{"formula": "WTe2", "sg": "Pmn21", "xc": "PBEsol", "remark": "doubtful: it includes the strain energy of another functional's geometry", "enthalpy of formation [eV atom⁻¹]": -0.02, "measured": "formation enthalpy -38 kJ/mol (single crystal, 298.15 K, fluorine combustion calorimetry)"}
{"formula": "ordered HgSe₀.₂Te₀.₈", "sg": "Cm", "xc": "PBE+D3(BJ)", "remark": "doubtful: it includes the strain energy of another functional's geometry", "enthalpy of formation [eV atom⁻¹]": -0.19}
{"formula": "Pb₂Si₄C₃Ge₃", "sg": "Cm", "xc": "PET-OMat-S (machine-learned potential)", "enthalpy of formation [eV atom⁻¹]": 0.45}
{"formula": "SnPtS₂Se₂", "sg": "C2/m", "xc": "PBE+D3(BJ)", "enthalpy of formation [eV atom⁻¹]": -0.41}
{"formula": "ordered Si₀.₅Ge₂.₅N₄", "sg": "Pm", "xc": "PBEsol", "remark": "doubtful", "enthalpy of formation [eV atom⁻¹]": -0.32}
{"formula": "TaVNb₂O₁₀", "sg": "P1", "xc": "r2SCAN", "remark": "doubtful: it includes the strain energy of another functional's geometry", "enthalpy of formation [eV atom⁻¹]": -2.84}
{"formula": "rock-salt LaTe", "sg": "Fm3̄m", "xc": "SevenNet-0 (machine-learned potential)", "enthalpy of formation [eV atom⁻¹]": -1.60, "measured": "formation enthalpy -279.2 kJ/mol (298 K, Knudsen effusion mass spectrometry)"}
{"formula": "ZrTi₂N₃", "sg": "C2/m", "xc": "PBEsol", "enthalpy of formation [eV atom⁻¹]": -1.91}